DFT results

Crystal; Space group; System; Theory; Calculated largest energy gap near the Fermi level [eV]; Calculated HOMO-LUMO energy gap ΔEHL [eV]
cesium lanthanum copper selenide CsLa2CuSe4; Cmcm; neutral Cs vacancy, 32-atom cell; hybrid DFT (HSE06); 1.775; 0.000